Calculated properties

When a slab model of the orthorhombic Pca21 HfO2 (110) surface (free-standing, 5 cation layers) (polar along c, both faces bare) is calculated with r2SCAN+rVV10 (remark: not checked against measurements), the average Bader charge per cation in cation layer 1 from the higher-E_vac surface is 2.57 e, the average Bader charge per cation in cation layer 2 from the higher-E_vac surface is 2.65 e, the average Bader charge per cation in cation layer 3 from the higher-E_vac surface is 2.66 e, the average Bader charge per cation in cation layer 4 from the higher-E_vac surface is 2.65 e and the average Bader charge per cation in cation layer 5 from the higher-E_vac surface is 2.58 e.
We ran DFT-HSE06 on Li2Pd (P6/mmm) (r2SCAN structure) (remark: the lattice has imaginary phonons at 295 K in one or more functionals) and found that its ballistic conductance per unit area across the (0001) plane is 0.824 ×10¹⁵ S/m², its ballistic conductance per unit area across the (10-10) plane is 0.435 ×10¹⁵ S/m², its ballistic conductance per unit area across the (11-20) plane is 0.419 ×10¹⁵ S/m² and its ballistic conductance per unit area across the (10-11) plane is 0.717 ×10¹⁵ S/m².